| Formula | Space group | System | Theory | Remark | Result |
|---|---|---|---|---|---|
| Pt13In9 | C2/m | r2SCAN structure, axes b < c < a | r²SCAN | - | mean Fermi velocity 5.33 ×10⁵ m/s |
| reaction MoH2(EtCp)2* → MoH(EtCp)2* + H* on Mo(110) | - | - | rev-vdW-DF2 | this method puts whole depositions too far uphill | reaction energy (each species adsorbed separately) -0.23 eV |
| molybdenum cluster (n = 3) on a monolayer MoTe2 support | - | putative global minimum, unreacted with the surface | rev-vdW-DF2 | the same calculation in r2SCAN+rVV10 missed its lab check; an atom lies within the surface; includes the cost of raising sunken adatoms to the surface; the flat form isn't level | binding energy per atom against isolated adatoms (positive if bound) -0.66 eV |
| a parallel bilayer of MoSe2 on WSe2 midway between AbA BcB and AbA CaC stacking | - | sites lettered from the bottom, anions in capitals, strained to a common lattice, doped by two symmetric gates, carriers at 300 K, atoms held fixed | r2SCAN+rVV10 | not checked against measurements | electronic free energy relative to AbA BcB stacking with 3×10¹³ holes per cm² 15.98 meV per unit cell; electronic free energy relative to AbA BcB stacking with 1×10¹³ holes per cm² 15.56 meV per unit cell; electronic free energy relative to AbA BcB stacking with 0.3×10¹³ holes per cm² 15.35 meV per unit cell; electronic free energy relative to AbA BcB stacking with no carriers 15.25 meV per unit cell; electronic free energy relative to AbA BcB stacking with 0.3×10¹³ electrons per cm² 15.19 meV per unit cell; electronic free energy relative to AbA BcB stacking with 1×10¹³ electrons per cm² 15.06 meV per unit cell |